DFT results

Within DFT-r2SCAN, chlorine replacing oxygen (Cl_{O}) (site 1 of 3) in strontium metaniobate (C2/m, No. 12) (1 in 18) (remark: doubtful: two programs disagree under PBEsol) is found to have a max. atomic spin moment m_s of 0.727 μB.
A thin (110)-oriented layer of V2MoMn (about 8 Å thick, with Fe for the outermost Mn) was studied in DFT-PBEsol (remark: doubtful), where its max. atomic spin moment m_s equals 0.964 μB.
Within DFT-PBEsol, a (101)-oriented surface of Zr3Fe2Au (P4/mmm, No. 123) (5.9 Å film) (remark: doubtful) is found to have a max. atomic spin moment m_s of 0.752 μB.
Antimony replacing tellurium (Sb_{Te}) in Cs6OTe2 (P-3, No. 147) (1 in 6) was studied in MVS, where its max. atomic spin moment m_s equals 0.300 μB.
vanadium(III) oxyfluoride (Pnma, No. 62) was studied in DFT-HSE06, where its max. atomic spin moment m_s equals 1.701 μB.
GdMnSb2O8 (P2, No. 3) was studied in PBEsol+U, where its max. atomic spin moment m_s equals 6.848 μB.
Within DFT-HSE06, Mn2Fe2CoPd2Ni (Fmmm) is found to have a max. atomic spin moment m_s of 4.051 μB.
The (110) surface of K2PuCl6 (C2/m) (17.6 Å film) was studied in LDA+U, where its max. atomic spin moment m_s equals 4.000 μB.
chromium pentafluoride (Pbcm, No. 57) was studied in MGGAC, where its max. atomic spin moment m_s equals 1.022 μB.
A (010)-oriented surface of ferrous pyrophosphate (C2/m, No. 12) (8.0 Å film) was studied in optB88-vdW, where its max. atomic spin moment m_s equals 3.634 μB.
Within SOGGA, Ca2NiTe4O10Cl2 (P-1) is found to have a max. atomic spin moment m_s of 1.506 μB.
MnTi2O4 (I4_1/amd, No. 141) was studied in DFT-HSE06 (remark: doubtful), where its max. atomic spin moment m_s equals 4.428 μB.
Within DFT (LDA), NaCuMnSe2 (Cm) is found to have a max. atomic spin moment m_s of 4.084 μB.
A (11-20)-oriented surface of AgMnSe2 (R3m, No. 160) (3.7 Å film) was studied in DFT-HSE06 (remark: not the ground state), where its max. atomic spin moment m_s equals 4.008 μB.
UV2O6 (C2/m) was studied in mTASK, where its max. atomic spin moment m_s equals 1.548 μB.
Within DFT-PBEsol, the (010) surface of Ca2CoTeO6 (P21/c) (11.2 Å film) is found to have a max. atomic spin moment m_s of 2.692 μB.
Within TM, murdochite-type Mg6MnO8 is found to have a max. atomic spin moment m_s of 2.752 μB.
Within HSE12s, a (10-10)-oriented surface of Rb2LiTiCl6 (P-3m1, No. 164) (18.1 Å film) is found to have a max. atomic spin moment m_s of 0.875 μB.
Within DFT-PBEsol, neutral uranium on the zinc site in cubic double perovskite Ba2UZnO6 (calculated in a cell of 40 atoms) (remark: doubtful) is found to have a max. atomic spin moment m_s of 0.803 μB.
Within DFT-PBEsol, bromine replacing oxygen (Br_{O}) (site 1 of 2) in orthorhombic perovskite scandium aluminate (1 in 24) (remark: doubtful: the cell, or its vacuum, may be too small for this result) is found to have a max. atomic spin moment m_s of 0.280 μB.
Cs2K2OsO4 (C2/m, No. 12) was studied in DFT-PBEsol, where its max. atomic spin moment m_s equals 0.894 μB.
BaRuO4F (C2/m, No. 12) was studied in LC-ωPBE, where its max. atomic spin moment m_s equals 0.444 μB.
ordered Cs0.5Rb0.5GdSe2 (P2/m, No. 10) was studied in DFT-PBEsol, where its max. atomic spin moment m_s equals 6.940 μB and its energy relative to the composition-weighted average of RbGdSe2 and CsGdSe2 in their R-3m forms equals 4.775 meV per atom.
Tungsten replacing tantalum (W_{Ta}) in Bi3TaO7 (C222_1, No. 20) (1 in 4) was studied in SOGGA (remark: doubtful: differences from other cells or methods may come from unequal k-meshes, smearings or other settings), where its max. atomic spin moment m_s equals 0.545 μB.